r²SCAN run on RePd₂Co (I4/mmm) finished: electronic density of states near the Fermi level (within about 0.2 eV) = 0.909 states/eV per atom, average electron speed at the Fermi level = 3.489 10⁵ m/s, polycrystalline shear modulus in the Voigt-Reuss-Hill approximation = 114.1 GPa, E_Hill = 300.4 GPa, C11 = 353.4 GPa, C12 = 263.9 GPa
r²SCAN run on Au₄CuIn₅ (P3m1) finished: electronic density of states near the Fermi level (within about 0.2 eV) = 0.310 states/eV per atom